Relaxed structures from a DFT study of Fe on Ge's site at the Lomer edge dislocation in Ge (Fd-3m)

They can include metastable forms and reference structures, such as a clean host or a free molecule. Learned potentials proposed many of the starting structures, and made any amorphous part.

The defect in the dipole's cell (FeGe559, charge -1, net moment 3 μB), relaxed in r2SCAN:
560
Lattice="19.962 -20.1924 -2.0262 19.9653 20.1924 1.9898 0 0 16.0607" pbc="T T T"
Ge 20.058 -18.032 -0.019
Ge 22.16 -16.587 -0.022
Ge 18.177 -16.55 -0.019
Ge 20.49 -12.268 -0.018
Ge 24.503 -12.263 -0.023
Ge 16.586 -12.216 -0.013
Ge 12.646 -12.118 -0.003
Ge 14.649 -10.785 -0.01
Ge 18.556 -10.795 -0.015
Ge 22.499 -10.815 -0.02
Ge 26.57 -10.835 -0.023
Ge 8.647 -6.781 -0.007
Ge 12.639 -6.78 -0.011
Ge 16.514 -6.616 -0.013
Ge 20.391 -6.49 -0.019
Ge 24.431 -6.432 -0.017
Ge 28.561 -6.281 -0.021
Ge 32.659 -6.287 -0.025
Ge 10.642 -5.481 -0.01
Ge 6.785 -5.271 -0.008
Ge 14.503 -5.271 -0.012
Ge 18.348 -5.061 -0.017
Ge 22.329 -5.028 -0.019
Ge 34.827 -4.952 -0.031
Ge 26.403 -4.925 -0.011
Ge 30.609 -4.741 -0.012
Ge 9.398 -1.314 -0.01
Ge 11.89 -1.314 -0.01
Ge 5.64 -0.823 -0.004
Ge 15.647 -0.822 -0.016
Ge 1.612 -0.746 -0.002
Ge 19.678 -0.744 -0.018
Ge 23.721 -0.683 -0.022
Ge 37.5 -0.689 -0.035
Ge 27.835 -0.542 -0.04
Ge 33.394 -0.547 -0.032
Ge 19.713 -19.442 1.99
Ge 22.338 -15.153 1.987
Ge 18.356 -15.133 1.99
Ge 20.394 -13.698 1.988
Ge 24.427 -13.732 1.984
Ge 16.512 -13.589 1.993
Ge 10.643 -9.441 1.998
Ge 14.655 -9.439 1.994
Ge 18.558 -9.399 1.992
Ge 22.501 -9.359 1.987
Ge 26.573 -9.327 1.984
Ge 30.608 -9.318 1.981
Ge 8.631 -8.114 2
Ge 12.653 -8.112 1.996
Ge 16.579 -7.989 1.994
Ge 20.485 -7.916 1.989
Ge 24.501 -7.904 1.987
Ge 28.583 -7.805 1.984
Ge 10.644 -4.178 1.998
Ge 6.872 -3.909 1.999
Ge 14.417 -3.909 1.995
Ge 18.165 -3.642 1.99
Ge 22.148 -3.592 1.986
Ge 34.964 -3.488 1.973
Ge 26.278 -3.44 1.997
Ge 30.611 -3.184 1.993
Ge 8.872 -2.602 1.998
Ge 12.415 -2.604 1.997
Ge 5.197 -2.221 2.003
Ge 16.09 -2.22 1.993
Ge 20.037 -2.151 1.991
Ge 24.056 -2.093 1.991
Ge 37.164 -2.107 1.973
Ge 28.232 -1.869 2.025
Ge 33.012 -1.95 1.989
Ge 8.277 1.973 2.001
Ge 13.01 1.973 1.994
Ge 4.113 2.115 2.005
Ge 17.175 2.116 1.99
Ge 21.192 2.161 1.986
Ge 25.132 2.245 1.978
Ge 36.07 2.226 1.973
Ge 28.793 2.412 2.006
Ge 32.409 2.566 2.009
Ge 10.643 3.245 1.997
Ge 6.308 3.5 2.001
Ge 14.978 3.5 1.994
Ge 19.089 3.605 1.99
Ge 23.065 3.653 1.981
Ge 26.878 3.863 1.969
Ge 34.383 3.905 1.965
Ge 30.556 4.055 2.014
Ge 8.621 7.839 2
Ge 12.67 7.837 1.997
Ge 16.751 7.926 1.994
Ge 20.764 7.921 1.988
Ge 24.673 7.963 1.99
Ge 28.597 8.081 1.987
Ge 10.645 9.349 1.999
Ge 14.683 9.354 1.996
Ge 18.755 9.372 1.992
Ge 22.701 9.389 1.988
Ge 26.596 9.41 1.985
Ge 30.606 9.411 1.983
Ge 24.74 13.576 1.984
Ge 16.834 13.742 1.992
Ge 20.865 13.697 1.989
Ge 22.905 15.13 1.987
Ge 18.927 15.158 1.99
Ge 20.057 -18.032 3.999
Ge 18.176 -16.55 3.998
Ge 22.16 -16.588 3.995
Ge 20.49 -12.268 3.996
Ge 24.503 -12.263 3.992
Ge 16.586 -12.216 3.999
Ge 12.646 -12.117 3.994
Ge 14.649 -10.785 3.999
Ge 18.556 -10.795 3.998
Ge 22.499 -10.814 3.993
Ge 26.57 -10.834 3.99
Ge 8.647 -6.781 4.006
Ge 12.639 -6.779 4.003
Ge 16.514 -6.615 4
Ge 20.392 -6.488 3.995
Ge 24.43 -6.429 3.991
Ge 28.562 -6.277 3.989
Ge 32.66 -6.285 3.986
Ge 10.643 -5.48 4.005
Ge 6.785 -5.271 4.007
Ge 14.503 -5.271 4.003
Ge 18.348 -5.06 3.998
Ge 22.329 -5.024 3.995
Ge 26.401 -4.922 3.991
Ge 34.827 -4.947 3.983
Ge 30.612 -4.739 3.987
Ge 9.399 -1.315 4.006
Ge 11.889 -1.315 4.005
Ge 5.646 -0.824 4.011
Ge 15.639 -0.823 4
Ge 1.628 -0.747 4.013
Ge 19.657 -0.745 3.998
Ge 23.672 -0.682 3.995
Ge 37.538 -0.691 3.98
Ge 33.479 -0.531 3.983
Ge 27.757 -0.35 3.99
Ge 7.871 0.556 4.009
Ge 13.415 0.556 4.002
Ge 3.776 0.696 4.013
Ge 17.509 0.697 3.998
Ge 21.532 0.754 3.996
Ge 35.672 0.82 3.981
Ge 25.511 0.859 3.993
Ge 31.872 1.244 3.983
Fe 29.455 1.281 3.989
Ge 10.645 4.782 4.006
Ge 6.439 4.964 4.009
Ge 14.85 4.963 4.002
Ge 18.914 5.038 3.998
Ge 22.892 5.06 3.995
Ge 26.762 5.213 3.991
Ge 34.473 5.25 3.985
Ge 30.588 5.409 3.987
Ge 8.594 6.318 4.007
Ge 12.694 6.316 4.005
Ge 16.824 6.458 4.001
Ge 20.857 6.495 3.997
Ge 24.755 6.579 3.992
Ge 28.611 6.74 3.989
Ge 32.582 6.727 3.986
Ge 18.756 10.824 3.999
Ge 22.698 10.787 3.993
Ge 26.595 10.754 3.991
Ge 14.684 10.86 4.003
Ge 24.672 12.204 3.991
Ge 16.757 12.277 4.001
Ge 20.77 12.269 3.996
Ge 12.672 12.383 4.006
Ge 23.09 16.548 3.994
Ge 19.112 16.593 3.997
Ge 21.217 18.038 3.996
Ge 19.691 -19.443 6.005
Ge 22.339 -15.152 6.003
Ge 18.358 -15.131 6.005
Ge 20.395 -13.696 6.003
Ge 24.427 -13.731 5.999
Ge 16.52 -13.58 6.011
Ge 10.643 -9.441 6.009
Ge 14.655 -9.438 6.004
Ge 18.558 -9.399 6.006
Ge 22.501 -9.359 5.999
Ge 26.573 -9.327 5.996
Ge 30.608 -9.317 5.993
Ge 8.632 -8.113 6.013
Ge 12.653 -8.112 6.009
Ge 16.579 -7.989 6.007
Ge 20.484 -7.916 6.003
Ge 24.501 -7.903 5.997
Ge 28.583 -7.804 5.993
Ge 10.644 -4.179 6.013
Ge 6.872 -3.91 6.015
Ge 14.417 -3.91 6.011
Ge 18.163 -3.644 6.007
Ge 22.147 -3.592 6.003
Ge 34.964 -3.488 5.993
Ge 26.276 -3.441 5.985
Ge 30.61 -3.183 5.981
Ge 8.872 -2.603 6.014
Ge 12.415 -2.604 6.013
Ge 5.197 -2.222 6.018
Ge 16.09 -2.22 6.008
Ge 20.036 -2.153 6.005
Ge 24.055 -2.094 5.998
Ge 37.164 -2.107 5.986
Ge 28.229 -1.869 5.956
Ge 33.012 -1.949 5.978
Ge 8.277 1.973 6.017
Ge 13.01 1.973 6.01
Ge 4.113 2.115 6.021
Ge 17.174 2.116 6.007
Ge 21.192 2.161 6.006
Ge 25.131 2.245 6.008
Ge 36.069 2.225 5.99
Ge 28.788 2.412 5.97
Ge 32.407 2.565 5.961
Ge 10.643 3.245 6.014
Ge 6.308 3.5 6.017
Ge 14.978 3.499 6.011
Ge 19.089 3.605 6.007
Ge 23.064 3.653 6.009
Ge 26.875 3.865 6.013
Ge 34.381 3.903 6.004
Ge 30.554 4.053 5.958
Ge 8.621 7.839 6.015
Ge 12.67 7.837 6.012
Ge 16.751 7.926 6.009
Ge 20.764 7.921 6.004
Ge 24.673 7.963 5.994
Ge 28.597 8.081 5.991
Ge 10.645 9.35 6.013
Ge 14.683 9.354 6.011
Ge 18.755 9.372 6.007
Ge 22.701 9.389 5.998
Ge 26.596 9.411 5.997
Ge 30.606 9.411 5.992
Ge 24.74 13.577 5.998
Ge 16.833 13.744 6.008
Ge 20.865 13.698 6.004
Ge 22.905 15.13 6.002
Ge 18.927 15.16 6.005
Ge 20.051 -18.033 8.013
Ge 22.156 -16.588 8.009
Ge 18.172 -16.549 8.013
Ge 20.491 -12.267 8.011
Ge 24.503 -12.262 8.006
Ge 16.589 -12.211 8.017
Ge 12.646 -12.113 8.002
Ge 14.649 -10.783 8.009
Ge 18.559 -10.791 8.015
Ge 22.499 -10.814 8.007
Ge 26.57 -10.834 8.003
Ge 8.648 -6.783 8.022
Ge 12.639 -6.782 8.018
Ge 16.511 -6.62 8.017
Ge 20.391 -6.489 8.01
Ge 24.431 -6.431 8
Ge 28.561 -6.281 7.999
Ge 32.659 -6.287 7.996
Ge 10.643 -5.482 8.021
Ge 6.785 -5.273 8.023
Ge 14.502 -5.272 8.018
Ge 18.346 -5.064 8.014
Ge 22.329 -5.027 8.008
Ge 34.827 -4.951 7.997
Ge 26.403 -4.925 7.993
Ge 30.609 -4.74 7.985
Ge 9.398 -1.314 8.021
Ge 11.89 -1.315 8.021
Ge 5.64 -0.824 8.027
Ge 15.647 -0.822 8.015
Ge 1.612 -0.746 8.029
Ge 19.677 -0.745 8.014
Ge 23.721 -0.683 8.011
Ge 37.5 -0.689 7.995
Ge 27.833 -0.542 8.022
Ge 33.394 -0.547 7.999
Ge 7.867 0.555 8.024
Ge 13.419 0.556 8.017
Ge 3.767 0.695 8.028
Ge 17.52 0.696 8.014
Ge 21.56 0.751 8.011
Ge 25.598 0.832 8.005
Ge 35.623 0.826 7.996
Ge 31.856 1.315 7.994
Ge 10.644 4.783 8.021
Ge 6.439 4.964 8.024
Ge 14.85 4.963 8.018
Ge 18.913 5.039 8.014
Ge 22.888 5.065 8.014
Ge 26.746 5.251 8.002
Ge 34.479 5.267 8.002
Ge 30.59 5.41 7.956
Ge 8.594 6.318 8.022
Ge 12.694 6.317 8.02
Ge 16.823 6.459 8.017
Ge 20.853 6.498 8.015
Ge 24.736 6.6 8.006
Ge 28.617 6.748 7.998
Ge 32.581 6.734 7.984
Ge 18.756 10.824 8.014
Ge 22.698 10.787 8.005
Ge 26.595 10.754 8.003
Ge 14.684 10.86 8.018
Ge 24.672 12.204 8.006
Ge 16.757 12.278 8.016
Ge 20.77 12.269 8.01
Ge 12.673 12.383 8.017
Ge 23.091 16.548 8.011
Ge 19.112 16.593 8.015
Ge 21.217 18.037 8.01
Ge 29.363 1.326 8.055
Ge 19.688 -19.443 10.02
Ge 22.338 -15.152 10.017
Ge 18.358 -15.13 10.021
Ge 20.396 -13.695 10.018
Ge 24.427 -13.73 10.014
Ge 16.518 -13.583 10.023
Ge 10.644 -9.442 10.028
Ge 14.649 -9.448 10.025
Ge 18.559 -9.397 10.022
Ge 22.501 -9.359 10.013
Ge 26.572 -9.329 10.011
Ge 30.608 -9.319 10.008
Ge 8.632 -8.115 10.03
Ge 12.653 -8.113 10.026
Ge 16.574 -7.995 10.024
Ge 20.485 -7.915 10.019
Ge 24.501 -7.906 10.009
Ge 28.583 -7.807 10.006
Ge 10.643 -4.179 10.028
Ge 6.871 -3.91 10.03
Ge 14.417 -3.91 10.026
Ge 18.165 -3.644 10.021
Ge 22.149 -3.596 10.017
Ge 26.262 -3.49 10.016
Ge 34.955 -3.491 10.006
Ge 30.61 -3.228 10.009
Ge 8.872 -2.603 10.029
Ge 12.415 -2.605 10.028
Ge 5.195 -2.223 10.034
Ge 16.092 -2.222 10.023
Ge 20.04 -2.155 10.021
Ge 24.063 -2.106 10.016
Ge 37.154 -2.109 10.002
Ge 28.231 -1.97 10.016
Ge 32.985 -1.964 10.004
Ge 8.276 1.973 10.032
Ge 13.012 1.973 10.025
Ge 4.109 2.115 10.036
Ge 17.18 2.115 10.021
Ge 21.202 2.159 10.019
Ge 25.154 2.221 10.015
Ge 36.064 2.223 10.004
Ge 28.839 2.603 10.041
Ge 32.382 2.598 10.002
Ge 10.643 3.245 10.029
Ge 6.306 3.5 10.032
Ge 14.981 3.499 10.025
Ge 19.095 3.604 10.022
Ge 23.08 3.643 10.018
Ge 26.835 3.903 10.017
Ge 34.383 3.905 10.008
Ge 30.609 4.176 10.009
Ge 8.621 7.839 10.029
Ge 12.67 7.838 10.027
Ge 16.75 7.927 10.024
Ge 20.763 7.923 10.02
Ge 24.667 7.975 10.011
Ge 28.601 8.086 10.004
Ge 10.645 9.35 10.027
Ge 14.683 9.354 10.025
Ge 18.754 9.374 10.023
Ge 22.696 9.397 10.015
Ge 26.597 9.413 10.01
Ge 30.608 9.417 10.007
Ge 24.741 13.575 10.014
Ge 16.834 13.743 10.025
Ge 20.866 13.696 10.019
Ge 22.906 15.129 10.018
Ge 18.928 15.158 10.021
Ge 20.052 -18.033 12.027
Ge 22.156 -16.587 12.024
Ge 18.173 -16.548 12.027
Ge 20.492 -12.266 12.027
Ge 24.504 -12.261 12.022
Ge 16.589 -12.211 12.029
Ge 12.646 -12.113 12.05
Ge 14.65 -10.783 12.04
Ge 18.559 -10.791 12.028
Ge 22.501 -10.811 12.023
Ge 26.57 -10.833 12.02
Ge 8.648 -6.783 12.038
Ge 12.639 -6.781 12.035
Ge 16.511 -6.62 12.031
Ge 20.391 -6.49 12.027
Ge 24.422 -6.447 12.022
Ge 28.558 -6.295 12.019
Ge 32.661 -6.297 12.016
Ge 10.642 -5.482 12.036
Ge 6.785 -5.272 12.038
Ge 14.502 -5.272 12.034
Ge 18.346 -5.064 12.028
Ge 22.329 -5.03 12.026
Ge 26.392 -4.955 12.021
Ge 34.823 -4.952 12.014
Ge 30.61 -4.763 12.017
Ge 9.398 -1.314 12.036
Ge 11.89 -1.315 12.035
Ge 5.639 -0.824 12.041
Ge 15.648 -0.823 12.03
Ge 1.609 -0.746 12.043
Ge 19.68 -0.746 12.028
Ge 23.723 -0.69 12.025
Ge 37.498 -0.691 12.01
Ge 27.83 -0.553 12.021
Ge 33.394 -0.552 12.014
Ge 7.866 0.555 12.039
Ge 13.42 0.555 12.032
Ge 3.765 0.695 12.043
Ge 17.523 0.696 12.029
Ge 21.564 0.749 12.025
Ge 25.599 0.826 12.023
Ge 35.622 0.826 12.012
Ge 29.371 1.305 12.018
Ge 31.862 1.315 12.016
Ge 10.645 4.783 12.036
Ge 6.438 4.965 12.039
Ge 14.851 4.963 12.032
Ge 18.915 5.039 12.028
Ge 22.896 5.059 12.025
Ge 26.743 5.266 12.02
Ge 34.473 5.265 12.015
Ge 30.615 5.476 12.017
Ge 8.594 6.319 12.037
Ge 12.694 6.317 12.034
Ge 16.824 6.459 12.031
Ge 20.858 6.494 12.027
Ge 24.734 6.609 12.022
Ge 28.613 6.767 12.019
Ge 32.608 6.773 12.016
Ge 18.756 10.825 12.03
Ge 22.698 10.789 12.024
Ge 26.597 10.75 12.021
Ge 14.683 10.86 12.032
Ge 24.674 12.202 12.022
Ge 16.757 12.277 12.031
Ge 20.77 12.27 12.027
Ge 12.671 12.382 12.031
Ge 23.087 16.548 12.026
Ge 19.106 16.592 12.029
Ge 21.212 18.037 12.026
Ge 19.691 -19.442 14.035
Ge 22.34 -15.152 14.032
Ge 18.359 -15.131 14.036
Ge 20.397 -13.695 14.033
Ge 24.428 -13.73 14.029
Ge 16.522 -13.579 14.035
Ge 10.643 -9.441 14.048
Ge 14.655 -9.439 14.045
Ge 18.558 -9.4 14.038
Ge 22.501 -9.36 14.034
Ge 26.572 -9.329 14.03
Ge 30.608 -9.32 14.027
Ge 8.632 -8.114 14.047
Ge 12.652 -8.113 14.043
Ge 16.579 -7.99 14.041
Ge 20.484 -7.917 14.035
Ge 24.501 -7.906 14.035
Ge 28.583 -7.807 14.031
Ge 10.643 -4.178 14.043
Ge 6.871 -3.909 14.045
Ge 14.418 -3.909 14.041
Ge 18.166 -3.644 14.035
Ge 22.15 -3.595 14.033
Ge 26.263 -3.49 14.026
Ge 34.954 -3.491 14.021
Ge 30.61 -3.228 14.025
Ge 8.872 -2.602 14.044
Ge 12.415 -2.604 14.043
Ge 5.195 -2.222 14.049
Ge 16.092 -2.221 14.038
Ge 20.04 -2.155 14.036
Ge 24.063 -2.106 14.034
Ge 37.154 -2.108 14.018
Ge 28.23 -1.97 14.026
Ge 32.985 -1.964 14.024
Ge 8.276 1.973 14.047
Ge 13.012 1.973 14.04
Ge 17.18 2.115 14.036
Ge 21.202 2.159 14.033
Ge 25.155 2.22 14.032
Ge 36.064 2.223 14.02
Ge 28.84 2.602 13.994
Ge 32.382 2.598 14.029
Ge 10.643 3.245 14.043
Ge 6.306 3.501 14.046
Ge 14.981 3.499 14.04
Ge 19.096 3.604 14.036
Ge 23.081 3.643 14.033
Ge 26.836 3.903 14.023
Ge 34.384 3.905 14.022
Ge 30.61 4.176 14.025
Ge 8.621 7.84 14.045
Ge 12.669 7.838 14.042
Ge 16.75 7.927 14.039
Ge 20.763 7.922 14.032
Ge 24.668 7.973 14.033
Ge 28.601 8.085 14.035
Ge 10.645 9.35 14.043
Ge 14.682 9.355 14.04
Ge 18.754 9.372 14.036
Ge 22.697 9.395 14.032
Ge 26.597 9.413 14.033
Ge 30.608 9.416 14.028
Ge 24.74 13.575 14.029
Ge 16.832 13.742 14.039
Ge 20.864 13.697 14.036
Ge 22.904 15.129 14.032
Ge 18.925 15.158 14.036
Ge 4.109 2.115 14.05
Ge 13.419 0.556 16.047
Ge 17.521 0.697 16.044
Ge 21.561 0.751 16.04
Ge 25.598 0.831 16.042
Ge 35.623 0.826 16.028
Ge 29.364 1.325 15.981
Ge 31.857 1.315 16.038
Ge 14.85 4.963 16.047
Ge 18.913 5.039 16.042
Ge 22.888 5.064 16.036
Ge 26.748 5.249 16.04
Ge 34.48 5.267 16.028
Ge 12.694 6.317 16.049
Ge 16.822 6.459 16.046
Ge 20.854 6.497 16.039
Ge 24.738 6.598 16.039
Ge 28.618 6.748 16.041
Ge 32.583 6.734 16.047
Ge 18.757 10.823 16.044
Ge 22.699 10.786 16.042
Ge 26.595 10.754 16.039
Ge 14.683 10.859 16.05
Ge 24.672 12.204 16.038
Ge 16.758 12.275 16.046
Ge 20.771 12.268 16.043
Ge 23.087 16.548 16.04
Ge 19.106 16.593 16.044
Ge 21.212 18.037 16.041
Ge 7.867 0.556 16.054
Ge 3.767 0.695 16.058
Ge 10.644 4.783 16.051
Ge 6.439 4.965 16.054
Ge 30.591 5.41 16.076
Ge 8.594 6.319 16.052
Ge 12.671 12.382 16.054
